## methylated amorphous SiO₂ with 2.8 Si-CH₃/nm² and 1.4 OH/nm² (model of SiOCH), reaction OH* + CF3C2H4SH → C3H4F3S* + H2O, 1.45 nm² cell, gas at 10 Pa
transition-state theory on rev-vdW-DF2//r2SCAN+rVV10 results
remark: this method missed its lab check on sticking probabilities; one patch of a glass that a learned potential made; the slab may have a lower form
log10 of the net rate per site in s⁻¹ at 150 °C, ignoring competing reactions: -13.2
log10 of the net rate per site in s⁻¹ at 250 °C, ignoring competing reactions: -11.0
log10 of the net rate per site in s⁻¹ at 350 °C, ignoring competing reactions: -9.4
log10 of the net rate per site in s⁻¹ at 450 °C, ignoring competing reactions: -8.3